DFT results

Q: What does r²SCAN give for orthorhombic Ga4Sc3 (Immm)?
A: The (ρλ)_max (worst transport axis) is 60.3 ×10⁻¹⁶ Ω m².

Q: What does r²SCAN give for tetragonal Pd9Ti2Zr (P4/mmm)?
A: The (ρλ)_max (worst transport axis) is 52.0 ×10⁻¹⁶ Ω m².

Task: estimate the r²SCAN result for tetragonal Ru4MnSc3 (P4/mmm).
Answer: (ρλ)_max (worst transport axis) 16.8 ×10⁻¹⁶ Ω m²

Task: estimate the r2SCAN+rVV10 result for rhombohedral ZnLa3N (R-3c).
Answer: (ρλ)_max (worst transport axis) 86.3 ×10⁻¹⁶ Ω m²

Task: estimate the r²SCAN result for orthorhombic Sn2RhMg8 (Immm).
Answer: (ρλ)_max (worst transport axis) 25.7 ×10⁻¹⁶ Ω m²

Task: estimate the r²SCAN result for ScZrInGa (P4mm).
Answer: (ρλ)_max (worst transport axis) 25.6 ×10⁻¹⁶ Ω m² and spin polarization P of the electric current 2 %

Q: What does r²SCAN give for tetragonal Ga4Cu3Sr2Ge (P-4m2)?
A: The (ρλ)_max (worst transport axis) is 27.6 ×10⁻¹⁶ Ω m².

Q: What does r²SCAN give for tetragonal Mg2Y3La (P4/mmm)?
A: The (ρλ)_max (worst transport axis) is 27.7 ×10⁻¹⁶ Ω m² and the spin polarization P of the electric current is -5 %.